When the abstraction reaction MoO2F2 + SiH3 → MoO2F + SiH3F in the gas phase is calculated with PBE0-D3(BJ)//ωB97X-D3(BJ) (remark: the same calculation in ωB97M-V missed its lab check on transition metals' reaction enthalpies), the ΔrH(298 K) is -65.9 kJ/mol.

When the reaction [C5H5N]* + Ru(PhEt)(Et-chd) → [C5H5N]Ru(PhEt)* + Et-chd (Ru(PhEt)(Et-chd) = (1-ethyl-1,4-cyclohexadiene)(ethylbenzene)ruthenium) at a full inhibitor layer of pyridine (bound by pyridine → pyridine*; 2.5 per nm²), less one molecule per cell, on clean Ru(0001) (1.57 nm² cell, gas at 10 Pa) is calculated with transition-state theory on optB88-vdW//r2SCAN+rVV10 (remark: not checked against measurements; from a constrained structure, not a true saddle; its electronic state is in doubt; with estimated vibrations), the log10 of the forward rate constant from the adsorbed state (s⁻¹) at 250 °C is -4.8.

When an O atom (bonded to 3 In and 1 Zn at 1.99 to 2.17 Å) in amorphous In-Zn oxide (In:Zn = 2:1) (defect-free, quenched sample 1) is calculated with HSE06 on r2SCAN geometries (remark: such values missed their lab check; a learned potential made the glass), the NQCC C_Q for ¹⁷O is 1.40 MHz.

We ran PBEsol on polar o-ZrO2 with 6.25% of the cations replaced by Al and 1.56% of the O sites left vacant as compensation (clamped to the polar phase's (001) plane at +3% biaxial strain, in its own lowest orientation, one quasi-random Zr30Al2O63 cell) (remark: not checked against measurements) and found that its theoretical bandgap (counting any defect levels) is 3.53 eV.

We ran r2SCAN on an O atom (bonded to 1 In, 2 Ga and 1 Zn; 3.81 Å from the defect) at interstitial H (charge +1; as a hydroxyl; nearest metals Ga at 2.3 Å, Zn at 2.6 Å, Zn at 2.7 Å, Ga at 2.9 Å and In at 3.1 Å) in low-density a-InGaZnO4 (ρ = 5.53 g/cm³) (remark: such values missed their lab check; a learned potential made the glass; the sign means little, as η is near 1) and found that its NQCC C_Q for ¹⁷O is 2.42 MHz and its ηQ is 1.

When O3 adsorbed on Ir(111) already carrying 9.7 O adatoms per square nanometre (1.03 nm² cell) is calculated with r2SCAN+rVV10//rev-vdW-DF2 (remark: the same calculation in rev-vdW-DF2 missed its lab check on clean surfaces; the layer rearranges into a higher form than its reference, and a lower one may exist; it may split as it lands; the search may have missed a lower arrangement of the layer), the chemisorption or physisorption energy (negative if bound) is -1.99 eV.

We ran ωB97M-V//ωB97X-D3(BJ) on gaseous Rh(CO)4 (name: tetracarbonylrhodium) (remark: not checked against measurements) and found that its vertical ionization energy is 7.34 eV, its adiabatic ionization energy (AIE) is 6.41 eV, its vertical electron affinity is 1.89 eV, its adiabatic electron affinity is 2.56 eV and its vertical electron detachment energy of the anion is 3.34 eV.

When the reaction CH2C(O)CHC(CH2)O* + O* → CH2C(O)CHC(CH)O* + OH* on Rh(111) is calculated with harmonic transition-state theory on r2SCAN+rVV10//rev-vdW-DF2 (remark: the same calculation in rev-vdW-DF2 missed its lab check on barriers; the slab's lower magnetic state isn't used), the log10 of the forward rate constant in s⁻¹ at 200 °C, per site at unit coverages is -4.6, the log10 of the forward rate constant in s⁻¹ at 300 °C, per site at unit coverages is -1.5, the log10 of the forward rate constant in s⁻¹ at 400 °C, per site at unit coverages is 0.7 and the log₁₀(k_−1/s⁻¹), reverse step, per site with θ = 1 for each reacting adsorbate, T = 300 °C is 4.9.

When NH2 adsorbed on Ni(111) (0.85 nm² cell) is calculated with rev-vdW-DF2, the electron work function at a surface coverage of 9.4 nm⁻² is 3.12 eV and the q_Bader per adsorbate (average, 9.4 nm⁻²) is -0.42 e.

When the reaction Mo(CH2CHCH2)Cp(CO)2* → MoCp(CO)2* + CH2CHCH2* on Mo(110) precovered with 1.7 CH2CHCH2 per nm² (1.75 nm² cell) is calculated with RPBE//rev-vdW-DF2 (remark: an adsorbed state may be short-lived), the transition-state energy relative to the adsorbed reactant is 0.06 eV.

When the etch step (*O)SiF3 + HCl(g) + NH3(g) → *OH + NH3(g) + SiClF3(g) (HCl breaking the last Si-O back bond, with NH3 as the proton's relay; once the site has reacted with 2 HF) on amorphous SiO2 with a surface OH concentration of 4.1 × 10¹⁴ cm⁻² (at the Si that starts bonded to F at 1.56, F at 1.57, F at 1.57 and O at 1.60 Å, whose 1.60 Å bond breaks, 1.45 nm² cell) is calculated with HSE06-D3(BJ)//r2SCAN+rVV10 (remark: one patch of a glass that a learned potential made; one site of one small amorphous model; the surface is metastable, as it has a lower form), the theoretical Eg of the thin slab before reaction, surface states included is 7.52 eV, the vacuum-aligned HOMO level of the starting slab is -9.15 eV, the lowest unoccupied orbital energy of the initial slab on the absolute vacuum scale is -1.62 eV, the theoretical Eg (thin slab with surface states, after the step, any gaseous product desorbed) is 7.53 eV, the highest occupied energy level of the slab relative to vacuum after the reaction step and removal of any gaseous product is -8.93 eV and the E_LUMO of the reacted slab (E_vac = 0, any gas product removed) is -1.40 eV.

We ran RPBE on rescaled r2SCAN geometries on a freestanding 1.07-nm-thick (001)-oriented thin film of TiSi2 (space group Fddd, orthorhombic) (with a the shortest axis and c the longest, 5 atomic layers, with 5.1 N atoms/nm² adsorbed in an ordered layer on the top face, 300 K, current along [100]) (remark: not checked against measurements; for the clean film: functionals differ widely on its moments) and found that its ballistic conductance ratio G/G_clean (same crystallographic direction) is 0.901.

We ran optB88-vdW//rev-vdW-DF2 on CH3NH* → CH3* + NH* on Al/Sc-terminated Al3Sc(111) (remark: the same calculation in rev-vdW-DF2 missed its lab check) and found that its transition-state energy relative to the adsorbed reactant is 1.28 eV.

When a Ga atom (neighbours O at 1.80, 1.89, 1.90 and 1.91 Å; nearest metal Ga at 2.89 Å; 2.92 Å from the defect) at interstitial H (charge 0; as unbonded H; nearest metals Ga at 2.6 Å, Ga at 2.9 Å, Ga at 2.9 Å, Ga at 2.9 Å and Ga at 3.0 Å) in Ga2O3 in the amorphous phase is calculated with LAK on r2SCAN geometries (remark: a learned potential made the glass; the structure isn't a minimum in HSE06; the isotropic part lacks core polarization; this form is never the stable one in HSE06), the a_iso for ⁶⁹Ga is -16.8 MHz, the ⁶⁹Ga hyperfine tensor principal component with the smallest absolute value is -16.0 MHz, the ⁶⁹Ga HFC tensor principal value of intermediate magnitude is -16.7 MHz and the largest-magnitude principal value of the ⁶⁹Ga hyperfine tensor is -17.5 MHz.

When the gas-phase ligand exchange IrF6 + AlCl3 → IrClF5 + AlCl2F is calculated with PW6B95-D3(BJ)//ωB97X-D3(BJ) (remark: not checked against measurements; strong spin-orbit coupling is left out), the ΔH‡(298 K) from separated reactants on the quartet surface is 14.4 kJ/mol.

When the etch step SF6(g) → 3 F (each on 1 W) + SF3 (near the surface, with no covalent bond to it), where the SF3 is held as a cation (SF6 breaking its S-F bond) on bare WC(0001), ending in W (0.88 nm² cell) is calculated with r2SCAN+rVV10 (remark: not checked against measurements), the adsorption energy of the reactant in the initial state, negative when bound is -0.29 eV and the ΔE from the separated reactants to the product is -3.59 eV.

When vacancy-mediated migration of nickel in W2C (space group P-31m, trigonal) (on W's site, paired with a vacancy of W) is calculated with RPBE on r2SCAN geometries (remark: not checked against measurements), the impurity–vacancy binding energy (positive if attractive) is 0.24 eV.

When the reaction TaCp(CO)* → Ta(CO)* + (Cp)* on N-terminated ε-TaN(10-11) is calculated with optB88-vdW//rev-vdW-DF2 (remark: this method puts whole depositions too far uphill), the surface reaction energy ΔE, each adsorbate in its own cell is 1.37 eV.

We ran ωB97M-V//ωB97X-D3(BJ) on the gas-phase dissociative ionization e⁻ + MnCl(CO)3 → MnCl(CO)2⁺ + CO + 2 e⁻ (remark: not checked against measurements; far from the other functionals) and found that its reaction threshold energy from thermochemistry at 0 K is 7.51 eV.

When rutile TiO2 with 1 Ge for Ti in 8 formula units ((101) film clamped to the lattice of SnO2, space group P1, the ideal rutile cell's axes) is calculated with r2SCAN+rVV10 (remark: not checked against measurements; the cell is polar, so this may be a frozen ferroelectric's response; undoped rutile TiO2 comes out much too soft; includes local shifts around the defects), the ionic polarisation (point-charge model, formal valences) is 19.7 μC/cm².

We ran ωB97M-V//ωB97X-D3(BJ) on the gas-phase dissociation Cu(OH)(dmap)⁻ (rearranged) → Cu(dmap)⁻ + OH (dmap: 1-dimethylamino-2-propoxo) (remark: not checked against measurements; the double hybrid and the other functionals disagree) and found that its ΔE_diss(0 K) is 4.69 eV.

When gaseous LuMe2⁺ (cation of: dimethyllutetium) is calculated with ωB97M-V//ωB97X-D3(BJ), the ground-state multiplicity is 1.

When gaseous ReO2Cl3 (name: trichlorodioxorhenium) is calculated with B2GP-PLYP-D3(BJ)//ωB97X-D3(BJ) (remark: not checked against measurements; spin-contaminated), the vertical ionization energy is 11.31 eV.

We ran r2SCAN-D4//PBE0-D3(BJ) on the gas-phase reaction RuCp2 + H2O → RuCp(OH) + CpH (remark: not checked against measurements) and found that its ΔH_rxn at 298 K is 256.9 kJ/mol.